With DFT-PBEsol, we obtain for GaN (biaxially strained by -0.75% in the (0001) plane) a min. optical phonon freq. at Γ (imag. as negative) of 136.1 cm^-1, a mean high-frequency relative permittivity of 5.787 and a polarization-averaged long-wavelength refractive index of 2.406. As measured, unstrained GaN (hexagonal, P63mc) has an electronic permittivity of 5.35 (298 K). As measured, unstrained GaN (wurtzite, P63mc) has a refractive index of 2.4 (at 555 nm, 300 K).